Simulation summary

At the GGA-PBEsol level, Hf3TiAl2C2 (space group P-6m2) shows a ΔHf of -0.73 eV/atom.